Simulation summary

According to DFT (LDA), Cd1 Ge1 S4 Tl2(001) surface [I-42m, No. 121] (t_film = 9.7 Å) (remark: doubtful: it includes the strain energy of another functional's geometry) has a surface energy per unit area of 1.0 J/m^2.
According to N12, the (110) surface of VNbO4 [C2/m] (11.0 Å film) (remark: doubtful: it includes the strain energy of another functional's geometry) has a surface energy per unit area of 0.7 J/m^2.
When V (bcc, Im-3m) is measured, the mean surface energy is 2.5 J/m². At the MEAM (force field) level, body-centered cubic vanadium metal(10-10) surface (t_film = 11.1 Å) shows a surface energy per unit area of 2.7 J/m^2.
At the DFT (PBEsol) level, Nb9 Ta2(001) surface [C2/m, No. 12] (t_film = 6.2 Å) shows a surface energy per unit area of 2.8 J/m^2.
According to PET-OMat-S (machine-learned potential), Co1 Pd1 Sn2(10-10) surface [P-3m1, No. 164] (t_film = 10.2 Å) has a surface energy per unit area of 1.0 J/m^2.
At the HISS level, Ni5 V1(110) surface [C2/m, No. 12] (t_film = 12.5 Å) (remark: doubtful: it includes the strain energy of another functional's geometry) shows a surface energy per unit area of 2.7 J/m^2.
According to EAM (force field), Al2 Zr3(100) surface [P4_2/mnm, No. 136] (t_film = 15.2 Å) has a surface energy per unit area of 1.2 J/m^2.
At the WC level, gamma-zirconium monohydride(101) surface (t_film = 10.8 Å) (remark: doubtful: it includes the strain energy of another functional's geometry) shows a surface energy per unit area of 1.7 J/m^2.